{"compound": "HfVO4", "space_group": "P21/c", "system": "(010) surface, 7.7 Å film", "method": "DFT (PBEsol)", "max. atomic spin moment ms [μB]": 0.665}
{"compound": "RuPt4Pd3", "space_group": "I4/mmm", "method": "DFT (r2SCAN)", "N(E) within ~0.2 eV of EF [states/eV per atom]": 1.477}
{"compound": "trigonal Si3CGe2", "space_group": "P3m1, no. 156", "system": "neutral vacancy on the Ge sublattice (site 1 of 2), 24-atom cell, from the pure elements", "method": "DFT-LDA", "remark": "doubtful: it includes the strain energy of another functional's geometry", "ΔEf [eV]": 2.26}
{"compound": "orthorhombic Sc3CoCu2", "space_group": "Cmmm, no. 65", "method": "DFT (PBEsol)", "magnetic moment [Bohr magnetons per atom]": 0.02}
{"compound": "trigonal Eu2H3Br(11-20) surface", "space_group": "P-3m1, no. 164", "system": "4.0 Å film", "method": "DFT (r2SCAN)", "valence band maximum below the vacuum level [eV]": 2.28}
{"compound": "monoclinic Ba2ScP2", "space_group": "C2/c, no. 15", "system": "Se atom occupying a P lattice site, 1 in 12", "method": "DFT (PBEsol)", "N(E) within ~0.4 eV of EF [states/eV per atom]": 0.616}
{"compound": "Y4Si3", "space_group": "I-43d", "system": "neutral O interstitial, 28-atom cell", "method": "HSEsol", "remark": "doubtful: the average over energy may be far from the value at the Fermi level itself, and can even change the other way", "N(E) within ~0.4 eV of EF [states/eV per atom]": 0.266}
{"compound": "orthorhombic Ga2AlN2As", "space_group": "Imm2, no. 44", "method": "vdW-DF-cx", "remark": "doubtful: it includes the strain energy of another functional's geometry", "ΔEf [eV atom⁻¹]": -0.49}
{"compound": "AuCu3-type Pu3Ga(111) surface", "system": "5.1 Å film", "method": "DFT (r2SCAN)", "remark": "not the ground state", "N(E) within ~0.2 eV of EF [states/eV per atom]": 1.690, "spin polarization near the Fermi level [%]": 60.41, "max. atomic spin moment ms [μB]": 5.648}
{"compound": "hexagonal NbMoS2Se2", "space_group": "P-6m2, no. 187", "system": "neutral Se-on-Mo antisite defect, 24-atom cell", "method": "r2SCAN+D3(BJ)", "N(E) within ~0.4 eV of EF [states/eV per atom]": 0.521}
{"compound": "Ca2Pd3", "space_group": "Cmce", "method": "DFT (PBEsol)", "remark": "without LO-TO splitting", "highest-frequency Γ mode without LO–TO splitting [1/cm]": 254}
{"compound": "orthorhombic TiIrGe(001) surface", "space_group": "Pnma, no. 62", "system": "11.0 Å film", "method": "mBEEF", "work function φ [eV]": 4.36}
{"compound": "YNi2CuGa4", "space_group": "R-3m", "method": "PET-OMat-S (machine-learned potential)", "ΔEf [eV atom⁻¹]": -0.39}
{"compound": "NbFeGe", "space_group": "Pnma", "system": "(100) surface, 12.5 Å film", "method": "DFT-LDA", "N(E) within ~0.2 eV of EF [states/eV per atom]": 0.905}
{"compound": "Co2BiO6", "space_group": "P-31m", "system": "(11-20) surface, 4.9 Å film", "method": "PET-OMat-S (machine-learned potential)", "surface energy σ [J/m^2]": 0.86}
{"compound": "tetragonal Sr2Si2S5O", "space_group": "I4/mmm, no. 139", "method": "DFT (r2SCAN)", "atomic volume [Å³ per atom]": 18.4}